Sb in place of one Ni atom 2.0 Å below the ferromagnetic Ni(111) surface by rev-vdW-DF2 → perpendicular height of antimony measured from the outermost atoms of the clean surface -1.90 Å, deviation of the antimony atom from the regular lattice position 0.09 Å, minimum Sb–Ni interatomic distance 2.52 Å, partial charge on Sb from Bader analysis 0.54 e, change in the total magnetic moment of the slab -3.4 μ_B, greatest distance moved by a host atom 0.19 Å
Sb in place of one Si atom in the top plane of the Mo/Si-terminated tetragonal MoSi2(110) surface, Sb relaxes off the site by rev-vdW-DF2 → perpendicular height of antimony measured from the outermost atoms of the clean surface 1.28 Å, deviation of the antimony atom from the regular lattice position 1.28 Å, minimum Sb–Si interatomic distance 2.87 Å, minimum Sb–Mo interatomic distance 2.94 Å, partial charge on Sb from Bader analysis -0.10 e, greatest distance moved by a host atom 0.06 Å
Sb substituting for one Al atom at a depth of 2.1 Å in Al/Ru-terminated RuAl(110) by rev-vdW-DF2 → perpendicular height of antimony measured from the outermost atoms of the clean surface -2.07 Å, deviation of the antimony atom from the regular lattice position 0.05 Å, minimum Sb–Ru interatomic distance 2.61 Å, minimum Sb–Al interatomic distance 3.05 Å, partial charge on Sb from Bader analysis 0.51 e, greatest distance moved by a host atom 0.11 Å